First-principles data

According to r2SCAN+D3, Sr₂HgTaO₆ (space group P1̄) has a shear modulus of 46 GPa and an elastic modulus of 123 GPa.
According to PBEsol, TcRu₂RhB₄ (space group P6̄m2) has a shear modulus of 162 GPa and an elastic modulus of 417 GPa.
At the r2SCAN+rVV10 level, CsK₂Sb (caesium potassium antimonide) (space group Fm3̄m) shows a shear modulus of 11 GPa and an elastic modulus of 27 GPa.
At the r2SCAN+rVV10 level, Na₂BaS₄ (space group I4/mcm) shows a shear modulus of 18 GPa and an elastic modulus of 47 GPa.
At the r2SCAN level, Ca₃Mg₆Ge₂Si₃ (space group P6₃/m) shows a shear modulus of 43 GPa and an elastic modulus of 102 GPa.
According to r2SCAN+rVV10, CdTe₂ (space group Pa3̄) has a shear modulus of 18 GPa and an elastic modulus of 47 GPa.
At the r2SCAN+U level, Mn₂Ga₃CrO₈ (space group R3̄m) shows a shear modulus of 69 GPa and an elastic modulus of 185 GPa.
Experimentally, Y2Si2O7 (P21/c) has a shear modulus of 61 GPa (γ, ceramic) and a Young's modulus of 155 GPa (γ, ceramic). At the r2SCAN level, gamma-YPS shows a shear modulus of 66 GPa and an elastic modulus of 172 GPa.
At the r2SCAN level, LaRhSn (space group P-62m) shows a shear modulus of 33 GPa and an elastic modulus of 90 GPa.
At the r2SCAN level, LaTa₃O₆ (space group P6₃22) shows a shear modulus of 97 GPa and an elastic modulus of 246 GPa.
According to r2SCAN, CrB3 (space group R-3m) has a shear modulus of 245 GPa and an elastic modulus of 576 GPa.
At the r2SCAN level, α-strontium carbodiimide shows a shear modulus of 17 GPa and an elastic modulus of 47 GPa.